Ti5CuNi2 [P42/mmc] by MACE-MPA-0 (machine-learned potential) → transverse speed of sound in a polycrystal 2.481 km/s, elastic Debye temperature 341.9 K
B19 TiPd by DFT (LDA) → density of states within about 0.2 eV of the Fermi level 1.233 states/eV per atom, mean Fermi velocity 2.849 10⁵ m/s
Ge5SSe3Te [R3m], R3m order with 21% unlike pairs by SevenNet-l3i5 (machine-learned potential) → volume 24.5 Å³/atom
orthorhombic CoNiFeCu [Pmm2, No. 25], +1.5% biaxial strain parallel to (001) by CHGNet 0.3.0 (machine-learned potential) → energy relative to the unstrained cell 2.551 meV/atom, mean in-plane stress, positive in tension 2.412 GPa
WVTe4 [Cm] by r2SCAN+rVV10 → volume 24.9 Å³/atom
Mn13Fe3 [Amm2] by MACE-MPA-0 (machine-learned potential) → volume 11.1 Å³/atom
orthorhombic BaCaCdAs$_2$ [Cmc2$_1$, No. 36] by rev-vdW-DF2 (remark: doubtful: it includes the strain energy of another functional's geometry) → formation energy -1.02 eV/atom
hexagonal CsY$_2$TlTe$_4$ [P$\bar{6}$m2, No. 187], +1.2% biaxial strain parallel to (0001) by HSE12 → calculated smallest direct gap 2.835 eV
tetragonal BaPdGa$_6$ [P4/mmm, No. 123] by DFT (LDA) → calculated band gap 0.00 eV
cubic In$_4$Sn$_4$SbAs$_3$ [P$\bar{4}$3m, No. 215] by PET-OMAD-S (machine-learned potential) → formation energy 0.22 eV/atom
trigonal Mo$_2$CrRuN$_4$ [P3m1, No. 156], P3m1 ordering, 9% unlike pairs by PET-OMat-S (machine-learned potential) → volume 9.8 Å³/atom
cubic K$_2$TaAlO$_6$ [Fm$\bar{3}$m, No. 225], -4.5% axial strain in the [001] direction by PET-OMat-S (machine-learned potential) → energy relative to the unstrained cell 19.64 meV/atom, uniaxial stress, positive in tension -12.19 GPa